transition-state theory on rev-vdW-DF2//r2SCAN+rVV10 predicts that the reaction O-H* + O-Ti(OH)3* → (O)2Ti(OH)2* + H2O (condensation; following O-H* + TiCl4 → O-TiCl3* + HCl and then O-TiCl3* + H2O → O-TiCl2(OH)* + HCl and then O-TiCl2(OH)* + H2O → O-TiCl(OH)2* + HCl and then O-TiCl(OH)2* + H2O → O-Ti(OH)3* + HCl; the grafted Ti is bonded to one O and two OH of the surface) on hydroxylated α-Al2O3(0001), with 15.3 bridging OH per nm² (1.37 nm² cell) (remark: not checked against measurements; the products lie above the transition state) has a common logarithm of the barrier-crossing rate coefficient in s⁻¹ at 100 °C of 6.7, a common logarithm of the barrier-crossing rate coefficient in s⁻¹ at 200 °C of 8.0, a common logarithm of the barrier-crossing rate coefficient in s⁻¹ at 300 °C of 8.8 and a common logarithm of the barrier-crossing rate coefficient in s⁻¹ at 400 °C of 9.4. PBEsol on r2SCAN geometries gives one impact of a neutral 15 eV Ar atom on (110) face of tungsten, initially clean, with 14.2 F per nm² added (incident along the normal, aimed at a point 0.1 Å from the middle of the widest gap between the top atoms, on a line that passes 1.92 Å from F 1.6 Å above the top and 1.74 Å from F 1.2 Å above the top, slab at 0 K, at the moment of the greatest force on the projectile) (remark: not checked against measurements; one trajectory, not a mean) a potential energy with respect to the substrate at rest and the projectile at infinite separation of 9.53 eV. r2SCAN predicts that silver replacing silicon (AgSi) in alpha-quartz SiO2 (M_tot = 1 μ_B at q = 0, M_tot = 0 μ_B at q = -1) (remark: a lower electronic state was found; such barriers missed their lab check, and real ones can be far lower) has a Marcus hole-capture barrier, q = -1 of 0.19 eV. r2SCAN gives the boron–iron complex (B(Si)–Fe(i)) in diamond cubic Si (charge state +1, Cs symmetry, close to C3v) an average distance between the defect B and its 4 neighbouring Si atoms in a supercell of 64 lattice sites sampled at a single k-point of 2.141 Å and a net spin magnetic moment of 4 μB. r2SCAN gives vacancy-mediated palladium diffusion in TaSi2 (space group P6222, hexagonal) (replacing silicon, with a silicon-site vacancy as its partner) a QTAIM (Bader) net atomic charge of Pd at the saddle point of -0.93 e, a Pd magnetic moment at the saddle point of 0 μB, a relaxation volume ΔV_rel at the transition state of 6.6 Å^3, a closest Pd-Si contact in the saddle-point configuration of 2.41 Å and a closest Pd-Ta contact in the saddle-point configuration of 2.69 Å. ωB97M-V on a saddle from the learned potential OrbMol-v2 predicts that the vapor-phase conversion of In(C2H5)(CH3)2 and Zn(C2H5)2 into In(C2H5)2(CH3) and Zn(C2H5)(CH3) by exchange of ligands (remark: not checked against measurements; DFT didn't confirm this saddle) has a singlet TS electronic energy with respect to the isolated reactants of -27.7 kJ/mol. r2SCAN+rVV10 predicts that a free-standing (-111) film of 6 cation layers cut from monoclinic (P21/c) Hf0.5Zr0.5O2 (Hf and Zr in alternate planes, bare, doped with 1 Ca for Hf and 1 O vacancy per 44 Å² cell, dopants in the second cation layer) (remark: not checked against measurements; includes a move of the O vacancy to the surface) has a solution energy per Ca, taking up rock-salt CaO and giving off monoclinic HfO2 of 0.582 eV per Ca and a dopant-induced shift in the vacuum-level step ΔE_vac (dopant side minus far side) of -0.72 eV. HSE06 predicts that an In atom (bonded to 4 O at 2.17 to 2.31 Å and 1 Zn at 2.65 Å; 1.9 Å from the defect's centre; 1.4 Å into the amorphous In3GaZn2O8 from the interface) at an O vacancy (charge 0; 0.4 Å into the amorphous HfO2 from the interface) in a stack of amorphous HfO2 on amorphous In3GaZn2O8 (remark: one small model of the interface) has a ground-state IAO charge of In of 0.40 e. r2SCAN gives an O atom (bonded to 3 In and 1 Zn; 3.99 Å from the defect) at interstitial H (charge +1; as a hydroxyl; nearest metals In at 2.6 Å, Zn at 2.6 Å, In at 2.6 Å, In at 2.7 Å and In at 3.2 Å) in amorphous In-Zn-O with In:Zn = 1:1 (remark: not checked against measurements; a learned potential made the glass; without the cell's charged background, about 0.2 eV higher per unit of positive charge; with the core hole its sign may differ) an O 1s XPS binding energy shift (initial-state approximation) referenced to the mean of all O sites in the defect-free film of 0.13 eV and an initial-state O 1s core-level binding energy shift relative to the same atom in the defect-free structure of -0.02 eV. optB88-vdW//rev-vdW-DF2 gives the reaction N2H4* → NH2NH* + H* on Ir(111) precovered with 7.8 CO per nm² (1.03 nm² cell) (remark: the same calculation in rev-vdW-DF2 missed its lab check on clean surfaces' barriers; the layer rearranges into a higher form than its reference, and a lower one may exist) an intrinsic activation energy of the surface step, from the adsorbed reactant of 0.83 eV, a reverse activation barrier from the separately adsorbed products of 0.89 eV and a TS energy shift, covered minus clean surface, gas-referenced of 0.40 eV. PBEsol on HSE06 geometries gives La on Zr's site next to a vacancy of O in ZrSiO4 (space group I41/amd) (charge 0, spin 1/2, about Cs symmetry, nucleus: Zr with 8 O at 2.10 to 2.28 Å, 3.64 Å from the atom with the most spin) (remark: this charge is never the stable one) a quadrupole interaction constant eQV_zz/h for zirconium-91 of 24.5 MHz and an integrated spin magnetization in the atom's Voronoi volume of 0.013 electrons. r2SCAN ΔSCF on r2SCAN+rVV10 geometries predicts that a Br atom (in Br3Zr; bonded to Zr) of the adsorbed product of the step O-H* + ZrBr4 → O-ZrBr3* + HBr on hydroxylated monoclinic ZrO2(-111) surface (4.5 bridging OH/nm²) (at a coverage of 0.75/nm²) (remark: not checked against measurements; the product may have lower forms) has a Br 3d5/2 binding energy minus that of Br bonded to Zr in gaseous ZrBr4 of -2.70 eV, a Br 3d5/2 binding-energy shift excluding final-state relaxation, relative to Br bound to Zr in gaseous ZrBr4 of -1.78 eV and an electronic relaxation part of the bromine 3d5/2 XPS shift, referenced to Br attached to Zr in ZrBr4 vapour of -0.92 eV. LDA gives P21/c Hf0.5Zr0.5O2 with 6.25% of the cations replaced by Ba and 6.25% by W (cell and ions relaxed to zero stress, single Hf14Zr14Ba2W2O64 SQS cell) a mean static dielectric constant at fixed strain of 23.0, a minimum principal static dielectric constant (clamped, constant strain) of 18.8, an ε_2^S (static, ε_1^S ≤ ε_2^S ≤ ε_3^S, principal values) of 23.4 and a largest principal static ε_r at constant strain of 27.0. r2SCAN+rVV10 gives GeH4-adsorbed hydroxylated m-HfO2 (001) surface, 7.6 bridging OH groups/nm² (undissociated, 0.95 molecules/nm²) a surface preparation energy (distortion to the adsorption geometry) of 0.02 eV, an adsorbate contribution to the deformation energy of 0.01 eV, an interaction energy between the distorted adsorbate and distorted surface of -0.37 eV, a ΔE_c,nl on adsorption (nonlocal dispersion term) of -0.19 eV, a change in vibrational zero-point energy (ZPE) due to adsorption of 0.03 eV and a highest harmonic ν̃ of the adsorbate of 2193 cm-1. r2SCAN+rVV10 gives the band of the free N-H stretch of hydrogen-bonded NH2 bonded to Hf and Si (the lower in wavenumber of 2 such; one mode per cell) at the reacting site before the step N-H* + N-Hf(NH2)3* → (N)2Hf(NH2)2* + NH3 (earlier: HfCl4 binds at N-H and loses Cl as HCl, then NH3 replaces the grafted group's Cl with NH2, releasing HCl (three times)) on β-Si3N4(0001) functionalized with NH2 at 6.0/nm² and NH at 6.0/nm² (slab model with a cell area of 1.5 nm²) (remark: such values missed their lab check in r2SCAN+rVV10) a harmonic normal-mode frequency of 3475 cm-1 and a harmonic vibrational frequency upon H-to-D isotopic substitution of 2543 cm-1. r2SCAN with HSE06 band edges predicts that lithium replacing aluminum (LiAl) in ordered Sc0.125Al0.875N (space group Cm, monoclinic) (ordered compound, not a random alloy, Wyckoff site 2a, 4 × N at d_avg = 1.91 Å) (remark: the carriers may be the host's own; a charge may not be stable; the host's gap may be too narrow) has a (+2/+1) thermodynamic transition level above the valence band edge of 0.53 eV and a (+2/+1) thermodynamic transition level below the conduction band edge of 4.81 eV.